First-principles data

Q: What does DFT (r2SCAN) give for RuFeYP₂ (I4̄m2, tetragonal)?
A: The K0 is 161 GPa.

Task: estimate the r2SCAN+U result for MgNiP4O12 (C2/c).
Answer: K0 71 GPa

Task: estimate the DFT (r2SCAN) result for CuAlGe (F-43m).
Answer: K0 102 GPa

Q: What does DFT (r2SCAN) give for ZrLaGe₃ (P6₃/mmc, hexagonal)?
A: The K0 is 94 GPa.